{"formula": "Y₆In₅Ga (010) surface", "sg": "Cmmm, orthorhombic", "case": "t_film = 15.6 Å", "xc": "PBEsol", "surface energy [J/m^2]": 1.02}
{"formula": "Ca2HfO4", "sg": "Pbam", "case": "Bi substituting for Hf, 1 in 4", "xc": "r2SCAN", "length of lattice vector a [Å]": 5.743, "b lattice parameter [Å]": 9.872, "c lattice constant [Å]": 3.307, "doped-site bond distance d_avg, averaged over the 6 nearest neighbours [Å]": 2.243, "volume change per atom [%]": 2.200}
{"formula": "Ga3Al2B3P8", "sg": "P222", "case": "neutral B-on-Al antisite, 32-atom cell", "xc": "vdW-DF2", "calculated maximum gap around the Fermi energy [eV]": 1.117, "calculated HOMO-LUMO gap [eV]": 1.117}
{"formula": "Cr₂Co", "sg": "I4/mmm, tetragonal", "case": "Al_Co defect, substituted fraction x = 1/9", "xc": "HSE06", "average DOS within approximately ±0.4 eV of the Fermi level [states/eV per atom]": 0.452}